Simulation summary

crystal	system	method	remark	result
OH-terminated α-cristobalite SiO₂(101) with 4.9 single Si-OH groups per nm²	band of the O-H stretch of weakly hydrogen-bonded OH bonded to Si (the higher in wavenumber of 2 such; one mode per cell) at the reacting site before the step O-HfBr3* + H → O-HfBr2* + HBr (earlier: HfBr4 binds at O-H and loses Br as HBr), cell covering 1.6 square nanometres	GGA-PBEsol	not checked against measurements; rough, from few k-points	total in-plane IR intensity per cell (both components added) 300 km/mol
NH₂/NH-terminated β-Si₃N₄(0001) (6.0 NH₂ nm⁻², 6.0 NH nm⁻²)	band of the wag of NH2 bonded to Hf and Si (the lower in wavenumber of 2 such; one mode per cell) at the reacting site after the step N-H* + N-Hf(NH2)3* → (N)2Hf(NH2)2* + NH3 (earlier: HfCl4 binds at N-H and loses Cl as HCl, then NH3 replaces the grafted group's Cl with NH2, releasing HCl (three times)), cell covering 1.5 square nanometres	GGA-PBEsol	not checked against measurements; the product may have lower forms; less sure, as it couples to atoms that were held	out-of-plane IR intensity per cell 26 km/mol
otherwise H-terminated Si(001)-2×1	band of the symmetric Ge-H stretch of GeH3 bonded to Si (one mode per cell) at the reacting site after the step Ge2H6(g) → GeH3* + GeH3* (at the two atoms of one dimer (bare Si and bare Sn)), cell covering 2.4 square nanometres	GGA-PBEsol	not checked against measurements; the product may have lower forms; rough, from few k-points	total in-plane IR intensity per cell (both components added) 73 km/mol